Q: What does LAK on r²SCAN geometries give for an O atom (bonded to 1 In, 2 Ga and 1 Zn; 2.49 Å from the defect) at an O vacancy holding one H (charge -1; as H on metal; the missing O was bonded to 1 In, 1 Ga and 2 Zn; nearest metals Zn at 1.3 Å, Ga at 1.9 Å, Zn at 1.9 Å, In at 2.6 Å and Ga at 3.2 Å) in amorphous InGaZnO4 cooled from the melt at 3 K/ps (remark: such values missed their lab check; a learned potential made the glass; it may ionize in a larger cell; metals trap two of the electrons, and in HSE06 such forms are almost never as stable as charge +1)?
A: The ¹⁷O C_Q is 3.82 MHz.

Task: estimate the HSE06 on r²SCAN geometries result for an O atom (bonded to 3 Ga at 1.88 to 1.97 Å) in amorphous GaZnO_x (Ga/Zn = 1/1) (pristine structure from quench run 8) (remark: such values missed their lab check; a learned potential made the glass).
Answer: ¹⁷O C_Q 6.59 MHz

Q: What does LAK on r²SCAN geometries give for an O atom (bonded to 1 In and 2 Ga; 3.55 Å from the defect) at interstitial H (charge +1; as a hydroxyl; nearest metals Ga at 2.4 Å, In at 2.8 Å, Ga at 2.8 Å, In at 3.0 Å and Ga at 3.1 Å) in amorphous InGaO_x (In/Ga = 1/2) (remark: such values missed their lab check; a learned potential made the glass)?
A: The ¹⁷O C_Q is 4.94 MHz.

Q: What does HSE06 on r²SCAN geometries give for an O atom (bonded to 2 In and 1 Ga at 1.83 to 2.22 Å) in amorphous InGaO_x (In/Ga = 2/1) (pristine structure from quench run 3) (remark: such values missed their lab check; a learned potential made the glass)?
A: The ¹⁷O C_Q is 5.31 MHz.

Task: estimate the LAK on r²SCAN geometries result for an O atom (bonded to 3 Ga; 2.08 Å from the defect) at an O vacancy with one H 2.3 Å away (charge -1; as H on metal; the missing O was bonded to 3 Ga; the metals nearest to the vacant site are Ga at 1.0 Å, Ga at 1.7 Å, Ga at 3.0 Å, Ga at 3.5 Å and Ga at 3.6 Å) in amorphous Ga2O3 (remark: such values missed their lab check; a learned potential made the glass; metals trap two of the electrons; includes a lasting rearrangement of the glass).
Answer: ¹⁷O C_Q 5.56 MHz

Q: What does DFT-r2SCAN give for an O atom (bonded to 2 Ga and 1 Zn; 2.02 Å from the defect) at interstitial H (charge -1; as a hydroxyl; nearest metals Ga at 2.4 Å, Ga at 2.5 Å, Ga at 2.5 Å, Ga at 2.7 Å and Ga at 2.9 Å) in amorphous GaZnO_x (Ga/Zn = 5/1) (remark: such values missed their lab check; a learned potential made the glass; metals trap two of the electrons; includes a lasting rearrangement of the glass)?
A: The ¹⁷O C_Q is 5.79 MHz and the EFG asymmetry parameter η is 0.63.

Q: What does LAK on r²SCAN geometries give for an O atom (bonded to 1 In, 1 Ga and 1 Zn; 2.89 Å from the defect) at an O vacancy (charge 0; the missing O was bonded to 1 In, 1 Ga and 2 Zn; nearest metals Zn at 1.7 Å, In at 1.7 Å, Zn at 1.8 Å, Ga at 2.4 Å and Ga at 3.6 Å) in a-In–Ga–Zn–O with cation ratio In:Ga:Zn = 1:4:1 (remark: such values missed their lab check; a learned potential made the glass)?
A: The ¹⁷O C_Q is 3.90 MHz.

Q: What does DFT-r2SCAN give for an O atom (bonded to 3 In and 1 Zn; 3.12 Å from the defect) at an O vacancy holding one H (charge -1; as H on metal; the missing O was bonded to 3 In; nearest metals In at 1.7 Å, In at 2.3 Å, In at 2.5 Å, In at 3.0 Å and In at 3.0 Å) in amorphous InZnO_x (In/Zn = 2/1) (remark: such values missed their lab check; a learned potential made the glass; the structure isn't a minimum in HSE06; it may ionize in a larger cell; metals trap two of the electrons, and in HSE06 such forms are almost never as stable as charge +1)?
A: The ¹⁷O C_Q is -2.71 MHz and the EFG asymmetry parameter η is 0.30.

Task: estimate the HSE06 on r²SCAN geometries result for an O atom (bonded to 1 In and 2 Ga; 3.58 Å from the defect) at interstitial H (charge -1; as H on metal; nearest metals Ga at 1.9 Å, In at 1.9 Å, Ga at 3.0 Å, Ga at 3.2 Å and Ga at 3.5 Å) in amorphous InGaO_x (In/Ga = 1/5) (remark: such values missed their lab check; a learned potential made the glass; usually not the lowest form at this charge).
Answer: ¹⁷O C_Q 5.38 MHz

Task: estimate the HSE06 on r²SCAN geometries result for an O atom (bonded to 2 Ga and 1 Zn; to 1 In, 2 Ga and 1 Zn without the defect; 2.82 Å from the defect) at interstitial H (charge -1; as H on metal; nearest metals Ga at 1.6 Å, In at 1.9 Å, Ga at 2.9 Å, In at 3.3 Å and Ga at 3.4 Å) in a-In–Ga–Zn–O with cation ratio In:Ga:Zn = 2:3:1 (remark: such values missed their lab check; a learned potential made the glass; usually not the lowest form at this charge; includes a lasting rearrangement of the glass).
Answer: ¹⁷O C_Q 4.27 MHz

Q: What does LAK on r²SCAN geometries give for an O atom (bonded to 2 In and 2 Zn; 3.45 Å from the defect) at an O vacancy holding two H (charge +2; as one H on metal and a hydroxyl; the missing O was bonded to 1 In and 3 Zn; nearest metals Zn at 1.7 Å, In at 1.9 Å, Zn at 2.2 Å, Zn at 2.7 Å and In at 3.3 Å) in amorphous InZnO_x (In/Zn = 1/2) (remark: such values missed their lab check; a learned potential made the glass)?
A: The ¹⁷O C_Q is -2.68 MHz.

Q: What does LAK on r²SCAN geometries give for an O atom (bonded to 4 Zn; 3.32 Å from the defect) at an O vacancy (charge +2; the missing O was bonded to 1 Ga and 3 Zn; nearest metals Zn at 1.8 Å, Zn at 2.1 Å, Zn at 2.3 Å, Ga at 2.5 Å and Zn at 3.2 Å) in amorphous GaZnO_x (Ga/Zn = 1/5) (remark: such values missed their lab check; a learned potential made the glass)?
A: The ¹⁷O C_Q is -1.52 MHz.

Task: estimate the HSE06 on r²SCAN geometries result for an O atom (bonded to 2 Ga and 1 Zn; 3.00 Å from the defect) at an O vacancy (charge 0; the missing O was bonded to 2 Ga and 1 Zn; nearest metals Ga at 1.5 Å, Ga at 1.5 Å, Zn at 2.3 Å, Ga at 2.9 Å and Ga at 3.3 Å) in amorphous Ga-Zn oxide (Ga:Zn = 2:1) (remark: such values missed their lab check; a learned potential made the glass).
Answer: ¹⁷O C_Q 5.10 MHz

Q: What does LAK on r²SCAN geometries give for an O atom (bonded to 1 In, 1 Ga and 2 Zn; to 1 Ga and 2 Zn without the defect; 3.84 Å from the defect) at an O vacancy (charge +2; the missing O was bonded to 1 Ga and 3 Zn; nearest metals Zn at 1.7 Å, Ga at 2.3 Å, Ga at 2.6 Å, Zn at 2.8 Å and Zn at 2.8 Å) in a-In–Ga–Zn–O with cation ratio In:Ga:Zn = 1:3:6 (remark: such values missed their lab check; a learned potential made the glass; includes a lasting rearrangement of the glass)?
A: The ¹⁷O C_Q is 1.97 MHz.

Task: estimate the LAK on r²SCAN geometries result for an O atom (bonded to 1 In and 2 Ga; 2.49 Å from the defect) at an O vacancy with one H 2.1 Å away (charge -1; as H on metal; the missing O was bonded to 1 In and 2 Ga; the metals nearest to the vacant site are Ga at 1.4 Å, In at 1.7 Å, Ga at 2.5 Å, Ga at 3.4 Å and Ga at 3.4 Å) in amorphous InGaO_x (In/Ga = 1/1) (remark: such values missed their lab check; a learned potential made the glass; the structure isn't a minimum in HSE06; metals trap two of the electrons, and in HSE06 such forms are almost never as stable as charge +1).
Answer: ¹⁷O C_Q 5.57 MHz

Task: estimate the LAK on r²SCAN geometries result for an O atom (bonded to 2 In and 1 Ga; 2.65 Å from the defect) at an O vacancy holding two H (charge 0; as two H on metals; the missing O was bonded to 1 In and 2 Ga; nearest metals Ga at 2.1 Å, In at 2.1 Å, Ga at 2.4 Å, Ga at 3.2 Å and In at 3.7 Å) in a-In–Ga–Zn–O with cation ratio In:Ga:Zn = 3:2:1 (remark: such values missed their lab check; a learned potential made the glass).
Answer: ¹⁷O C_Q 5.21 MHz